DFT results

| Compound | Symmetry | System | Theory | Result |
|---|---|---|---|---|
| In2PAs | R-3m, No. 166 | - | MACE-MPA-0 (machine-learned potential) | polycrystalline shear modulus in the Voigt-Reuss-Hill approximation 30.36 GPa; Hill Young's modulus EH 79.64 GPa; single-crystal elastic constant C11 110.0 GPa; single-crystal elastic constant C12 48.73 GPa; single-crystal elastic constant C13 54.09 GPa; single-crystal elastic constant C33 100.3 GPa |
| CoAuAg2 | Pmm2, No. 25 | FM state | GGA-PBEsol | calculated bandgap 0.0 eV |